Computed values

[r2SCAN meta-GGA] amorphous indium gallium zinc oxide with an atomic ratio of In:Ga:Zn = 2:1:1, O atom (neighbours Ga at 1.82 Å (which has 4 O), In at 2.10 Å (5 O), In at 2.17 Å (6 O)), defect-free, quenched sample 5 (remark: not checked against measurements; a learned potential made the glass): initial-state contribution to the O 1s binding energy shift from the average over O atoms in the defect-free film = -0.01 eV
[r2SCAN meta-GGA] low-density amorphous InGaZnO₄ (5.24 g/cm³), O atom (neighbours Ga at 1.84 Å (which has 4 O), Ga at 1.85 Å (4 O), In at 2.16 Å (5 O); 2.94 Å from the defect) at an O vacancy (charge 0; the missing O was bonded to 2 Ga and 1 Zn; nearest metals Zn at 1.4 Å, Ga at 1.7 Å, Ga at 2.8 Å, Ga at 3.6 Å and In at 3.7 Å) (remark: not checked against measurements; a learned potential made the glass; with the core hole its sign may differ): initial-state contribution to the O 1s binding energy shift from the average over O atoms in the defect-free film = 0.62 eV, defect-induced initial-state shift in the O 1s binding energy of the same atom = 0.33 eV